Simulation summary

## cubic SrS(100) with a hexagonal Ta₅N₆(0001) overlayer
r2SCAN+rVV10 results
shortest interatomic distance across the interface: 2.44 Å
interface dipole potential: 2.00 eV

## P63/mmc InGaO3(0001) on Fm-3m LuN(100), fit 2
r2SCAN+rVV10 with HSE06 band edges results
E_v(film) - E_v(substrate): -3.53 eV
E_c(film) - E_c(substrate): -1.29 eV

## cubic Si(100) with a cubic NaBr(100) overlayer
r2SCAN+rVV10 results
ideal work of separation (W_sep): 0.368 J/m2
shortest interatomic distance across the interface: 2.49 Å
interface dipole potential: -1.32 eV

## cubic ZrO₂(111) with a monoclinic V₂O₅(001) overlayer
r2SCAN+rVV10 results
ideal work of separation (W_sep): 0.456 J/m2
shortest interatomic distance across the interface: 2.34 Å
interface dipole potential: 0.138 eV

## Pb on a-ZrO₂
r2SCAN with HSE06 band edges results
remark: a learned potential made the glass; doubtful
φ_Bp: 3.78 eV

## Pd(001)/corundum-type Ga₂O₃(0001) stack
r2SCAN+rVV10 with HSE06 band edges results
φ_Bn: 2.17 eV
measured: Pd on Ga2O3 (β): Schottky barrier for electrons = 1.27 eV (1.1e+17 carriers per cm³, n-type, e-beam evaporated contact, ideality factor 1.05, I-V)

## 1L-WSe₂/Rh(110)
r2SCAN+rVV10 with HSE06 band edges results
remark: this method failed a lab check: a barrier's change between two contacts, against spectra
φ_Bn: 0.913 eV
φ_Bp: 0.836 eV

## monoclinic Sb₂AsS₂(20-1) with a hexagonal AuSn(0001) overlayer
r2SCAN+rVV10 results
shortest interatomic distance across the interface: 2.55 Å
interface dipole potential: -0.0563 eV

## tetragonal SnO(001) with a cubic Cu(100) overlayer
r2SCAN+rVV10 results
remark: this method failed a lab check: work of separation
ideal work of separation (W_sep): 1.25 J/m2

## P-6m2 NbN(10-10) on Pm-3m CsPbCl3(100)
r2SCAN+rVV10 with HSE06 band edges results
remark: this method failed a lab check: a barrier's change between two metals on one substrate
φ_Bp: -0.145 eV

## interface of β-Al₀.₂₅In₀.₅Ga₁.₂₅O₃ with β-Al₁.₂₅In₀.₅Ga₀.₂₅O₃, (010) orientation, at the in-plane lattice constant of β-Ga₂O₃
a dielectric-dependent hybrid+SOC results
remark: this method failed a lab check: barrier for holes
E_v(first layer) - E_v(second layer): 0.291 eV

## intermetallic ScNi₂In in Fm-3m, #225
the RPA on formation and cohesion (on r2SCAN's orbitals) results
RPA cohesive energy: 4.19 eV/atom

## rhombohedral Bi₂Se₃(0001) covered by orthorhombic SrV₂O₆(100)
r2SCAN+rVV10 with HSE06 band edges results
E_v(film) - E_v(substrate): -3.65 eV
E_c(film) - E_c(substrate): 0.333 eV

## orthorhombic SrSi₆N₈(100) covered by TiO₂(100) [P4₂/mnm]
r2SCAN+rVV10 with HSE06 band edges results
E_v(film) - E_v(substrate): -1.67 eV
E_c(film) - E_c(substrate): -2.74 eV

## vertical SnS/MoSi₂N₄ heterostructure of monolayers
r2SCAN+rVV10 results
adhesion energy: 17.7 meV/Å^2
interlayer separation: 3.43 Å
interface dipole energy: 0.215 eV

## Pbca HfO2(010) on P-1 Ca2V2O7(101)
r2SCAN+rVV10 with HSE06 band edges results
E_v(film) - E_v(substrate): -1.05 eV
E_c(film) - E_c(substrate): 0.448 eV

## tetragonal Ba₂CaWO₆(001) covered by tetragonal Ba₂ZrO₄(001)
r2SCAN+rVV10 with HSE06 band edges results
E_v(film) - E_v(substrate): 0.200 eV
E_c(film) - E_c(substrate): 0.565 eV

## vertical PtTeSe/WSi₂N₄ heterostructure of monolayers
r2SCAN+rVV10 with HSE06 band edges results
E_c(top layer) - E_c(bottom layer): -1.51 eV

## tetragonal InGaAs₂(112) [zincblende (110)] covered by cubic ZnSe(110)
r2SCAN+rVV10 with HSE06 band edges results
E_v(film) - E_v(substrate): -0.964 eV
E_c(film) - E_c(substrate): 0.819 eV

## cubic Pt(111)/hexagonal Na₃As(0001) contact, lattice match 2
r2SCAN+rVV10 with HSE06 band edges results
remark: this method failed a lab check: a barrier's change between two metals on one substrate
φ_Bn: -0.0492 eV
φ_Bp: 0.766 eV

## rhombohedral KPrO₂(0001) with an orthorhombic InVO₄(010) overlayer
r2SCAN+rVV10 results
ideal work of separation (W_sep): 0.442 J/m2
shortest interatomic distance across the interface: 2.71 Å
interface dipole potential: 3.75 eV

## Fm-3m LuS(100) on Fm-3m TiN(100)
r2SCAN+rVV10 results
ideal work of separation (W_sep): 1.05 J/m2
shortest interatomic distance across the interface: 2.45 Å
work function of the film minus that of the substrate: -0.432 eV

## cubic Na₂Se(111) with a cubic TaN(100) overlayer, lattice match 2
r2SCAN+rVV10 results
remark: this method failed a lab check: work of separation
ideal work of separation (W_sep): 0.513 J/m2

## hexagonal Ti₅Si₃(10-10)/orthorhombic MgNb₂O₆(110) contact
r2SCAN+rVV10 with HSE06 band edges results
remark: this method failed a lab check: a barrier's change between two metals on one substrate
φ_Bn: 0.549 eV
φ_Bp: 4.63 eV